Computed values

Q: What does LDA give for H in Rh doped with 5 ppm Ir at T = 160 °C?
A: The migration barrier ΔEm is 0.557 eV, the trap binding energy (EB) is -0.00795 eV, the log10 of the apparent diffusivity in m²/s is -12.81 and the log₁₀ of the permeability Φ in mol/(m·s·Pa^0.5) is -12.70.